At the r2SCAN meta-GGA level, AlCo4Si3 (space group No. 146) (remark: the magnetic order is undecided) shows a magnetic moment of 0.0 μ_B/atom.

At the r2SCAN+rVV10 level, Mo3N2 (space group No. 166) shows an elongation of the Wulff shape of 1.04, a degree of flatness of the equilibrium particle shape of 1, a Wulff area fraction of the main facet family of 22 %, an average surface energy of the equilibrium crystal shape of 3.15 J/m2, a 5 nm particle formation energy of -0.211 eV per atom and a sphericity of the Wulff shape of 0.97.

At the HSE06 hybrid DFT level, Tl4GeS4 (space group No. 9) shows a theoretical minimum direct energy gap of 2.66 eV.

According to r2SCAN meta-GGA, Hf3O (space group R-3c) has a G of 85 GPa and a Young's modulus E of 217 GPa.

According to r2SCAN+rVV10, IrCa (space group No. 166) has a volume per atom of 29 Å^3/atom.

According to HSE06 hybrid DFT, Ti4YLa3O14 (space group No. 166) has a volume per atom of 12 Å^3/atom.

At the DFT (PBEsol) level, the (110) orthorhombic VCaO3 surface (space group No. 62) shows a work function φ of 3.5 eV.

According to DFT (PBEsol), Ta11WSi24 (space group C2) has a formation energy of -0.6 eV per atom.